DFT results

Compound, Space group, System, Theory, Remark, Result
antimony(III) telluride, -, "Te recoil, Bi2Te3-type, 3 Sb nearest neighbours, 140 atoms, 0 K, lattice fixed at r2SCAN+rVV10, PKA launched about 3° off [000-1], 121° away from a bonded neighbour, passing 2.2 Å from the Sb atom lying 4.8 Å ahead, one run with an 10.9 eV PKA", r²SCAN molecular dynamics, -, recoil atom kinetic energy after 78.57 fs 3.69 eV; recoil atom kinetic energy after 121.07 fs 2.12 eV; recoil atom kinetic energy after 179.05 fs 0.23 eV; recoil atom kinetic energy after 261.55 fs 0.05 eV; recoil atom kinetic energy after 396.55 fs 0.23 eV; recoil atom kinetic energy after 591.55 fs 0.21 eV
ScAl, #221, Al vacancy adjacent to an O interstitial defect (V_Al–O_i), PBEsol + defect scattering theory, not checked against measurements, residual resistivity per atomic percent in the dilute limit 21.1 μΩ cm per at.%
oxygen vacancy close to the interface between SiO2 and the polar faces of 4H-SiC (model 3), -, "2.7 Å deep in amorphous SiO2 measured from interface 1, SiO2 on the (0001) Si face of 4H-SiC, site bonded to 2 Si atoms", TASK, one site in one model; the same calculation in HSE06 missed its lab check, thermodynamic transition level ε(+2/0) relative to the 4H-SiC valence band maximum 0.16 eV
romarchite (stannous oxide), -, "H interstitial defect adjacent to a F atom occupying an O lattice site (H_i–F_O), charge +2, C1 symmetry, atom: the defect's H, with 1 O as neighbours", r²SCAN, -, single-atom spring constant k_max along the stiffest direction with all other atoms clamped 39.0 eV/Å²; second-largest eigenvalue of the single-atom Hessian (all other atoms frozen) 3.60 eV/Å²; self-force constant along the softest principal axis with the rest of the lattice frozen 2.29 eV/Å²; harmonic zero-point energy difference (H minus D) 89 meV
amorphous 3:2:1 indium-gallium-zinc oxide, -, "O atom (bonded to 1 Ga and 2 Zn; 3.09 Å from the defect) at an O vacancy (charge +2; the missing O was bonded to 3 In and 1 Zn; nearest metals In at 2.3 Å, In at 2.3 Å, Zn at 2.5 Å, In at 2.5 Å and Ga at 3.4 Å)", r²SCAN, such values missed their lab check; a learned potential made the glass; includes a lasting rearrangement of the glass, C_Q(¹⁷O) 5.60 MHz; quadrupole asymmetry parameter η 0.42
"a rearranged form of amorphous Si3N4 with F and NH, after adsorbing 3.4 HF per nm²", -, 1.16 nm² cell, r²SCAN+rVV10, "a rebuilt layer, which a real surface needn't reach; one patch of a glass that a learned potential made", "pre-modification mean Bader charge, lifted surface Si bonded to 1 added F 3.24 e; mean Bader charge after the modification, lifted surface Si bonded to 1 F of the added atoms 3.31 e; average pre-modification Si–N bond distance over the unbroken backbonds of lifted surface Si coordinated to 1 added F 1.744 Å; Si–N bond length following modification, averaged over the intact back bonds of raised surface Si bonded to 1 added F 1.706 Å"
low quartz (silicon dioxide), -, "P atom occupying a Si lattice site adjacent to a Ga atom occupying a Si lattice site (P_Si–Ga_Si), charge +1, spin 1/2, about C1 symmetry, nucleus: O with 1 Si at 1.60 Å and 1 Ga at 1.75 Å, 2.92 Å from the atom with the most spin", HSE, "HSE06, which gave the structure, may spread the hole too far", Np↑ − Np↓ in the atom's PAW sphere 0.056 electrons
titanium monosilicide, #62, "freestanding [001]-oriented nanowire, 1.06 nm in diameter,, wire stoichiometry Ti15Si15, 30-atom 1D unit cell, axial current, 300 K, resolved by projection on spheres around the atoms", r²SCAN, "magnetic here, unlike the bulk, perhaps spuriously; another spin state competes", ballistic conductance fraction at undercoordinated sites 81.0 %